{"formula": "InScO3", "sg": "R3c", "xc": "PBE", "CBM effective mass [m0]": 0.40}
{"formula": "Al₂ScN₃", "sg": "P3m1, no. 156", "case": "uniaxially strained by +4.5% along [1-100]", "xc": "r2SCAN", "mean atomic volume [Å³ per atom]": 11.9}
{"formula": "HfMoSi₂", "sg": "Pmm2, no. 25", "xc": "SevenNet-l3i5 (machine-learned potential)", "remark": "doubtful: it relaxed to a cell whose proportions differ from the given one's by over 8%", "formation energy from the elements [eV per atom]": -0.46}
{"formula": "TiMoAl₂", "sg": "Pmmm, no. 47", "xc": "EAM (force field)", "isotropic shear modulus μ (Hill approximation) [GPa]": 22.14, "VRH-averaged elastic modulus E [GPa]": 60.05, "Poisson's ratio (Voigt–Reuss–Hill average)": 0.356, "longitudinal wave speed c_L in a polycrystal [km s⁻¹]": 4.582, "polycrystalline transverse sound velocity [km s⁻¹]": 2.167, "Debye temperature Θ_D from the average sound velocity [K]": 280.1}
{"formula": "InAlO₃", "sg": "R-3c, no. 167", "xc": "PBE0", "computed VBM–CBM gap [eV]": 4.50}
{"formula": "V₂Pt₂SSe₇", "sg": "P3m1, no. 156", "xc": "r2SCAN+rVV10", "net magnetization [μ_B/atom]": 0.22}
{"formula": "Ge₃C", "sg": "P-4m2, no. 115", "xc": "r2SCAN", "bulk modulus B [GPa]": 105}
{"formula": "W₃CrO₁₂", "sg": "P4, no. 75", "xc": "PBEsol", "computed VBM–CBM gap [eV]": 0.00}